First-principles data

HSE predicts that Mn substituting for Ga in α-GaN (charge 0, spin 2, about C3v symmetry, nucleus: Ga with 4 N at 1.94 to 1.97 Å, 3.17 Å from the atom with the most spin, mean of 3 alike) (remark: the isotropic part lacks core polarization) has a principal ⁶⁹Ga hyperfine value (smallest in size) of 16.8 MHz, a principal ⁶⁹Ga hyperfine value (middle in size) of 17.1 MHz and a principal ⁶⁹Ga hyperfine value (largest in size) of 20.4 MHz.